| Crystal | System | Theory | Remark | Result |
|---|---|---|---|---|
| bare Ta(110) | Ta atom (in Cl4Ta; bonded to 4 Cl, and to Ta of the surface) of the adsorbed product of the step TaCl5 → TaCl4* + Cl*, coverage 0.81 per nm² | RPBE ΔSCF on r2SCAN+rVV10 geometries | its lab check passed, but had no case like this; the product may have lower forms; less sure for a transition metal in a compound | Ta 4f7/2 core-level binding energy relative to E<sub>F</sub> (calibrated against one experimental peak) 23.06 eV; E<sub>B</sub>(Ta 4f7/2) − E<sub>B</sub>(substrate Ta 4f7/2) 1.50 eV |
| clean, distorted cubic TaN(100) surface | surface Ta atom (bonded to 5 N, and to N of the adsorbate; 0.5 Å below the adsorbate-free surface's top heavy atom; one of 3 alike) beside intact adsorbed benzotriazole, at a coverage of 0.65/nm² | RPBE ΔSCF on r2SCAN+rVV10 geometries | its lab check passed, but had no case like this; the thin slab distorts; the surface is metastable, as it has a lower form; the slab is probably too thin, so it may be 0.4 eV off; its calibration, in a metal, may not carry over | Ta 4f7/2 core-level binding energy relative to E<sub>F</sub> (calibrated against one experimental peak) 23.78 eV |